Simulation summary

Compound; System; Theory; Remark; Gain in potential energy (at 13.3 fs) [eV]; Gain in potential energy (at 26.8 fs) [eV]; Gain in potential energy (at 40.48 fs) [eV]; Gain in potential energy (at 57.08 fs) [eV]; Gain in potential energy (at 76.22 fs) [eV]; Gain in potential energy (at 96.54 fs) [eV]
α-cristobalite SiO₂(101) with 4.9 ≡Si–OH per nm² and 2.5 added HCl per nm²; recoil ejection of H3O from the surface, one trajectory at 0 K in a 1.63 nm² cell, H₃O (no covalent bonds to the surface, O 0.99 Å under the highest atom) recoiling as a whole along the outward normal with 1.678 eV; r2SCAN molecular dynamics; may be off, as the trajectory didn't conserve energy well; 0.17; 0.30; 0.47; 0.59; 0.75; 0.75